Simulation summary

[r2SCAN ΔSCF on r2SCAN+rVV10 geometries] α-cristobalite SiO₂(101) surface with 4.9 single silanol groups per nm², C atom (in C6H17N3Zr; bonded to 2 H and N) of the adsorbed product of the step O-Zr(NMe2)3* + H → O-Zr(NMe2)2(NMeCH2)* + H2 (earlier: Zr(NMe2)4 binds at O-H and loses NMe2 as HNMe2), coverage 0.61 per nm² (remark: not checked against measurements; the product may have lower forms; about the mean of a spin-split line): C 1s core-level binding-energy shift relative to C bonded to 3 H and N in gaseous Zr(NMe2)4, averaged over 8 such atoms = -1.32 eV, initial-state part of the C 1s shift (relative to C bonded to 3 H and N in gaseous Zr(NMe2)4, a mean over 8 such atoms) = 0.16 eV, core-hole screening (final-state) term of the C 1s binding energy shift w.r.t. C with 3 H and one N neighbors in gas-phase TDMAZ, a mean over 8 such atoms = -1.48 eV
[hybrid DFT (HSE06)] monoclinic HfO₂, carbon–zirconium complex (C_O–Zr_Hf), charge +3, spin 1/2, on the O site with 3 Hf at a mean 2.08 Å, about C1 symmetry, nucleus: O with 1 C at 1.40 Å and 3 Hf at 2.19 to 2.60 Å, 1.4 Å from the atom with the most spin: smallest-magnitude principal value of the ¹⁷O hyperfine tensor = 3.31 MHz, principal component of A(¹⁷O) with the second-largest magnitude = 6.50 MHz, largest-magnitude principal value of the ¹⁷O hyperfine tensor = -41.8 MHz, core correction A_1c to the ¹⁷O Fermi-contact hyperfine coupling = 11.3 MHz